Computed values

| crystal | space group | system | functional | remark | electron affinity (EA) [eV] |
|---|---|---|---|---|---|
| KSmPdO₃(100) slab | C2/m | 6.3 Å thick film | r2SCAN | doubtful: the cell isn't fully relaxed | 2.80 |
| BaSrSeTe(112̄0) slab | R3m | 7.0 Å thick film | PBEsol | - | 2.63 |
| InGaSTe | R3m | sheet, 3 layers | rVV10 | doubtful | 5.80 |
| Rb₂Si₂Se₅(100) slab | C2/c | 7.9 Å thick film | PBEsol | - | 2.33 |
| ilmenite-type sodium manganese trichloride(101̄1) slab | - | 21.6 Å thick film | r2SCAN | - | 2.71 |
| Hf₃Ti₂Se₁₀ | C2/m | freestanding sheet, 2L | HISS | - | 5.11 |
| Sb2Te5 | - | sheet | PBEsol | - | 4.33 |
| Ba₄AsBr₅(100) slab | Immm | 9.7 Å thick film | HSE03 | - | 1.90 |